Calculated properties

[DFT-LDA] P42/nmc tetragonal ZrO2 containing 6.25% magnesium and 12.5% niobium on the metal sites, 0 GPa, Zr26Nb4Mg2O64 quasirandom supercell, single configuration (remark: not checked against measurements): mean optical permittivity = 5.68
[transition-state theory with Eckart tunneling on CCSD(T)//ωB97X-D3(BJ)] ligand-exchange pathway from SiHCl(CH3)2 + AlH3 to SiH2ClCH3 + AlH2(CH3) in the gas phase (remark: not checked against measurements): log10 of the rate constant in cm³ molecule⁻¹ s⁻¹ (100 °C, high-pressure limit) = -26.5, log10 of the rate constant in cm³ molecule⁻¹ s⁻¹ (200 °C, high-pressure limit) = -23.9, log10 of the rate constant in cm³ molecule⁻¹ s⁻¹ (300 °C, high-pressure limit) = -22.2, log10 of the rate constant in cm³ molecule⁻¹ s⁻¹ (400 °C, high-pressure limit) = -20.9
[DFT (PBEsol)] Nb_6 on the Ru(0001) surface with θ_H = 1 ML in fcc hollows, minimum-energy configuration found, non-reacted with the surface (remark: the same calculation in r2SCAN+rVV10 missed its lab check; a larger cell may hold a lower, longer shape; rests on an intact structure that is metastable against reacting with the surface; a cluster reacted with the surface in this method): binding energy per atom against isolated adatoms (positive if bound) = 0.35 eV, energy to detach one atom as an isolated adatom = 1.05 eV, energy per atom relative to the bulk metal = 1.26 eV, energy to split into adsorbed clusters of 4 and 2 atoms = 2.25 eV, energy to split into adsorbed clusters of 3 and 3 atoms = 2.08 eV
[finite-field PBEsol] α-Al2O3(0001) (hydroxylated, bridging OH: 15.3 nm⁻²), those unreacted O-H bonds that were held in place (14 per cell) around the step O-SiMe3* + ZnEt2 → O-ZnEt* + SiMe3Et (earlier: SiMe3(NMe2) binds at O-H and loses NMe2 as HNMe2), supercell cross-section 1.4 nm² (remark: not checked against measurements; another conformer than in r2SCAN+rVV10; the product may have lower forms; each bond is taken as a local mode): summed infrared intensity of their stretches (after the step, field normal to the surface) = 87 km/mol
[DD-PBE0 on HSE06 geometries] baddeleyite (ZrO2), Ta_{Zr}-Ca_{Zr}, charge 0, spin 1/2, about C1 symmetry, nucleus: Ta with 7 O at 1.85 to 2.27 Å, part of the defect, 4.4 Å from the atom with the most spin (remark: transition-metal guests' couplings missed their lab check; this charge is never the stable one; the PAW potential made test molecules' isotropic parts too large; the isotropic part lacks core polarization): isotropic ¹⁸¹Ta hyperfine coupling a = -0.03 MHz
[HSE06 on r2SCAN geometries] a-InGaZnO (In:Ga:Zn = 1:3:2), O atom (bonded to 2 Ga and 2 Zn; to 2 Ga and 1 Zn without the defect; 3.23 Å from the defect) at an O vacancy holding two H (charge 0; as two H on metals; the missing O was bonded to 1 Ga and 3 Zn; nearest metals Zn at 1.7 Å, Zn at 2.0 Å, Ga at 2.3 Å, Zn at 2.9 Å and Ga at 3.2 Å) (remark: such values missed their lab check; a learned potential made the glass): quadrupole coupling C_Q of ¹⁷O = 3.76 MHz
[PBEsol on HSE06 geometries] amorphous SiO2 on amorphous InGaZnO4 (model 2), O vacancy with added N (charge +1; 2.2 Å into the amorphous InGaZnO4 from the interface; nearest its centre are N at 0.0 Å, O at 1.4 Å and Ga at 1.9 Å) in a stack (remark: atoms' shifts narrowly missed their lab check; one small model of the interface; includes a wider rearrangement of the stack; atoms move off their sites): initial-state Ga 2p binding-energy shift caused by the defect (one atom 3.0 Å from the defect's centre) = 0.41 eV, initial-state O 1s binding-energy shift caused by the defect (mean over 2 atoms 3.1 Å from the defect's centre) = 0.30 eV, initial-state O 1s binding-energy shift caused by the defect (one atom 3.2 Å from the defect's centre, the 3rd highest in value of 3 sorts there) = -0.22 eV, initial-state O 1s binding-energy shift caused by the defect (one atom 3.2 Å from the defect's centre, the 2nd highest in value of 3 sorts there) = 0.20 eV, initial-state O 1s binding-energy shift caused by the defect (one atom 3.2 Å from the defect's centre, the highest in value of 3 sorts there) = 0.36 eV, initial-state In 3d binding-energy shift caused by the defect (one atom 3.3 Å from the defect's centre) = -0.31 eV
[DFT (PBEsol)] α-cristobalite SiO2(101) with 4.9 single silanols per nm², band of the C-H stretch of CH bonded to two C and Hf (mixed with the O-H stretch of hydrogen-bonded OH bonded to Si; 11 modes per cell) at the reacting site after the step O-Hf(C5H5)2Cl* + H2O → O-Hf(C5H5)2(OH)* + HCl (earlier: HfCp2Cl2 binds at O-H and loses Cl as HCl), 1.6 nm² cell (remark: such values missed their lab check in r2SCAN+rVV10; another conformer than in r2SCAN+rVV10; the product may have lower forms): harmonic wavenumber (intensity-weighted mean) = 3089 cm-1
[rev-vdW-DF2] CH3C(C)OH on Ir(100) (remark: this method missed its lab check): formation energy (against CH4(g), H2O(g) and H2(g)) = 1.94 eV
[DFT (PBEsol)] Mg diffusion in the fcc Cu matrix, away from grain boundaries (remark: the same calculation in r2SCAN missed its lab check): energy of the substitutional Mg above the most stable state of Mg there = 0.00 eV, energy of the pair of substitutional Mg and a vacancy on Cu sites above the most stable state of Mg there = 1.09 eV
[PBEsol on HSE06 geometries] c-BN, vanadium substitutional on B, charge -1, spin 3/2, about C3v symmetry, nucleus: B with 4 N at 1.50 to 1.59 Å, 2.57 Å from the atom with the most spin, mean of 3 alike: isotropic ¹¹B hyperfine coupling a = 3.60 MHz, axial ¹¹B hyperfine coupling b (A∥ = a + 2b) = 1.21 MHz, net spin on the atom (in its Voronoi cell) = 0.019 electrons
[DD-r2SCAN] C-type Sc2O3, Zr_{Sc}-N_{O}, ground-state structure at each charge state q (remark: the supercell may bias an open shell's anisotropy; not checked against measurements): lowest principal value of the elastic dipole (positive if it expands the crystal) (charge +1, Fermi level at the valence band top) = 3.9 eV, middle principal value of the elastic dipole (positive if it expands the crystal) (charge +1, Fermi level at the valence band top) = 4.7 eV, highest principal value of the elastic dipole (positive if it expands the crystal) (charge +1, Fermi level at the valence band top) = 6.7 eV
[RPBE on r2SCAN geometries] (2×1)-reconstructed Si0.5Ge0.5(100) surface with every dimer atom capped by a single Cl, one impact of a neutral 25 eV Ar atom, normal incidence, aimed 0.1 Å from the highest Si atom, on a line passing 0.64 Å from an Cl 1.9 Å above the top and 0.10 Å from an Si at the top, slab at 0 K, at the moment of greatest force on the projectile (remark: not checked against measurements; one trajectory, not a mean): potential energy (relative to the slab at rest and the projectile far away) = 11.70 eV
[HSE06 hybrid DFT] Ge dangling bond (backed by three O) with added O near the interface of GeO2 on Ge(001), depth in a-GeO2 = 3.6 Å, relative to interface 2 (remark: one site in one model; the passivant also bonds to other atoms; its rebonding leaves an atom further out short of a bond): net spin moment (charge state -1) = 0.00 μB, length of the O atom's shortest bond, to Ge (charge state -1) = 1.750 Å, intrinsic atomic orbital (IAO) charge of the O atom (charge state -1) = -0.84 e
[r2SCAN+rVV10] one Hf atom on free-standing monolayer 1H-WSe2 with a vacancy of one W and all its six Se neighbours, where it lands: Bader charge of Hf = 1.54 e, Hirshfeld moment of Hf = 0.02 μB, net spin moment = 2 μB, shortest Hf-Se distance = 2.66 Å, shortest Hf-W distance = 3.01 Å
[DD-PBE0] a-InGaZnO (In:Ga:Zn = 1:4:1) with one O atom replaced by Cl (remark: a learned potential made the glass; not checked against measurements; some of its traps are shallow in r2SCAN, and may ionise in a larger cell): standard deviation over sites of the transition level (+1/-1) = 0.29 eV
[HSE06 hybrid DFT] cubic diamond (C), C_{i}-Si_{C}, ground-state structure at each charge state q: transition level above valence band (+1/0) = 0.92 eV, pressure coefficient of the transition level's height above the valence band (+1/0) = 1 meV/GPa, pressure coefficient of the transition level's depth below the conduction band (+1/0) = 5 meV/GPa
[BEEF-vdW on rescaled rev-vdW-DF2 geometries] nitrogen in-diffusion at the stepped Rh(211) surface, N coverage 9.9 nm⁻² (7 per cell), least strongly bound atom, lowest-energy adsorption site → lowest-energy subsurface site (depth ≤ 2.15 Å), others stay on the surface (remark: not checked against measurements; metastable, as a structure with two adatoms bonded lies lower; a whole plane shifted sideways, so it may depend on the slab's size): overall barrier (without zero-point energy) = 0.83 eV
[HSE06 hybrid DFT] bixbyite In2O3 (Ia-3, cubic), Ag_{In}, ground-state structure at each charge state q (remark: not checked against measurements): relaxation volume (charge -1, Fermi level at the valence band top) = 4.1 Å³, relaxation volume (charge -1, Fermi level at the conduction band bottom) = -1.8 Å³
[rev-vdW-DF2] CH3CH(CH3)OH* → CH3CH(CH3)O* + H* on Co(0001) (remark: not checked against measurements): reaction energy (each species adsorbed separately) = -0.89 eV
[optB88-vdW//rev-vdW-DF2] the reaction SiH2F2* → SiH2F* + F* on Pt(111) (remark: the same calculation in rev-vdW-DF2 missed its lab check; it probably has a faster way to split; only an estimate, as no saddle converged; a reactant or product has no intact minimum): energy of the transition state relative to the gas-phase reactant = 0.57 eV
[ωB97M-V//ωB97X-D3(BJ)] protolytic ligand substitution of MoI4(g) with HN(CH3)2(g) that produces Mo(N(CH3)2)I3(g) and releases HI(g): Eckart tunneling factor at the highest transition state (100 °C) = 1.6, Eckart tunneling factor at the highest transition state (200 °C) = 1.3, Eckart tunneling factor at the highest transition state (300 °C) = 1.2, Eckart tunneling factor at the highest transition state (400 °C) = 1.2
[binary-encounter-Bethe (BEB) theory on G0W0 levels//ωB97X-D3(BJ)] gaseous Ti(NH2)2, name: diamidotitanium (remark: not checked against measurements): total electron-impact ionization cross section at 50 eV = 10.5 Å², total electron-impact ionization cross section at 70 eV = 10.9 Å², total electron-impact ionization cross section at 100 eV = 10.6 Å², total electron-impact ionization cross section at 200 eV = 8.51 Å², total electron-impact ionization cross section at 500 eV = 5.06 Å², total electron-impact ionization cross section at 1000 eV = 3.09 Å²
[PBEsol on HSE06 geometries] ordered Hf0.5Zr0.5O2 (Pc, monoclinic), H_{i}-Al_{Hf}, polar orthorhombic phase, Hf and Zr in alternate (001) planes, charge -1, spin 1/2, about C1 symmetry, nucleus: Zr with 7 O at 2.04 to 2.31 Å, 3.55 Å from the atom with the most spin (remark: this charge is never the stable one): net spin on the atom (in its Voronoi cell) = 0.009 electrons